Computed values

Compound; System; Functional; Remark; Result
aqueous In-As scission with HF as the etching species (In(OH)2(H2O)-AsH2 cluster for InAs); no further explicit waters, etchant at 1 mol/L, a second alternative to the lowest path found, a path on which the metal first binds the new group; r²SCAN-D4/SMD//B3LYP-D4; "this method missed its lab check; the metal has fewer neighbors than in many solids, so may react far more easily than its film; the metal may hold too few waters; ωB97M-V's barriers on metals are below measured ones"; Gibbs free energy of activation ΔG‡ at 25 °C for the greatest climb from the reactants or any previously reached minimum 120.5 kJ/mol
Si-O bond breaking in Si(CH2CH2CF3)(CH3)2-OSiH3 by water attack in aqueous solution, as a cluster model of a silylated oxide or low-k film; associative route in pure H₂O, 3 explicit waters in addition to the reactants; r²SCAN-D4/SMD//B3LYP-D4; this method missed its lab check; "Gibbs free energy of activation ΔG‡ at 25 °C for the greatest climb from the reactants or any previously reached minimum 142.9 kJ/mol; log10 k (Eyring, per bond, k in s⁻¹, 25 °C, pure water) -12.2"
Ta-N bond rupture in aqueous solution for the cluster TaO(OH)2-NHTaO(OH)2 (model of the oxidized Ta nitride surface) attacked by HO2⁻ with its O-O bond left intact; extra explicit waters: 3, etchant: 1 M, path: new group binds to the metal first; ωB97M-V/SMD//B3LYP-D4; "this method missed its lab check; the metal has fewer neighbors than in many solids, so may react far more easily than its film; the metal may hold too few waters; ωB97M-V's barriers on metals are below measured ones; forms with a further bridge, which can be much lower, were left out"; "Gibbs free energy of activation ΔG‡ at 25 °C for the greatest climb from the reactants or any previously reached minimum 64.7 kJ/mol; log10 of the reaction rate per bond in 1/s from the Eyring equation at 25 °C with 1 M etchant 1.5"
aqueous silicon–hydrogen bond oxidation in the Si(GeH3)3–H cluster model of SiGe with ClO⁻ as the oxidizing agent; extra explicit H2O: 3, etchant: 1 mol/L, reaction type: multistep oxidation; ωB97M-V/C-PCM//B3LYP-D4; "this method missed its lab check; only the oxidant's O transfer was searched, and its Cl transfer may be much faster"; "Gibbs free energy of activation ΔG‡ at 25 °C for the greatest climb from the reactants or any previously reached minimum 92.3 kJ/mol; log10 of the reaction rate per bond in 1/s from the Eyring equation at 25 °C with 1 M etchant -3.4"